Calculated properties

With PBEsol+DMFT, we obtain for Br on the Te site (Br_Te) in hexagonal RhLa6Te2 [P-62m, #189] (doped with 25% bromine) a largest paramagnetic-state d-shell local moment at long times of 0.039 μB and a largest unscreened (instantaneous) d-shell local moment of 1.220 μB.